Calculations on HfI3 adsorbed on Si-terminated HfSi(210) (axes b < c < a) with rev-vdW-DF2 yield a shortest bond from adsorbate Hf to surface Si of 2.63 Å, a shortest bond from adsorbate Hf to surface Hf of 3.34 Å, a shortest bond from adsorbate I to surface Hf of 2.99 Å and a longest Hf-I bond length within the adsorbate of 2.84 Å.